Computed values

Q: What does HSE06 on r²SCAN+rVV10 geometries give for a freestanding (110)-oriented tetragonal Hf₀.₅Zr₀.₅O₂ (P42/nmc) thin film with a thickness of 6 cation layers (indexed on a 3.6 × 3.6 × 5.2 Å cell, Hf and Zr in alternate planes, with 4 H2O taken up on each face per 26 Å² cell) (remark: not checked against measurements; some molecules are loosely bound and turn easily; sensitive to the arrangement of H; the k-mesh can miss a band edge)?
A: The VBM depth below the mean vacuum level of the two faces is 7.34 eV, the mean electron affinity of the two faces is 1.35 eV and the calculated energy band gap (counting any surface states) is 6.0 eV.